[As(C2O4)(OH)2]⁻ dissolved in water (seesaw, singlet, ligand bound by 2 carboxyl O; ligand, in any protonation state: oxalate) was studied in ωB97M-V/SMD//B3LYP-D4 with 12 explicit outer waters, where its Σq_IAO(outer H2O) equals -0.22 e.

[Ba(C2H4O7P2)(H2O)4]2− in water (capped trigonal prismatic, singlet, ligand bound by 3 phosphoryl O, protonated at alcohol O; ligand, in any protonation state: 1-hydroxyethane-1,1-diphosphonate) was studied in ωB97M-V/SMD//B3LYP-D4 with 12 explicit outer waters, where its Σq_IAO(outer H2O) equals -0.58 e.

Within ωB97M-V/SMD//B3LYP-D4 with 12 explicit outer waters, aqueous [Zn(C2H4NO2)3]⁻ (octahedral, singlet, ligand bound by 3 amine N and 3 carboxyl O; ligand, in any protonation state: glycinate) is found to have a Σq_IAO(outer H2O) of -0.48 e.

aqueous [Ir(C3H2O4)(H2O)4]⁺ (octahedral, singlet, ligand bound by 2 carboxyl O; ligand, in any protonation state: malonate) was studied in ωB97M-V/SMD//B3LYP-D4 with 12 explicit outer waters, where its Σq_IAO(outer H2O) equals 0.50 e.

Within ωB97M-V/SMD//B3LYP-D4 with 12 explicit outer waters, aqueous [Ce(C2O4)3(H2O)2]³⁻ (dodecahedral, doublet, ligand bound by 6 carboxyl O; ligand, in any protonation state: oxalate) is found to have a Σq_IAO(outer H2O) of -0.53 e.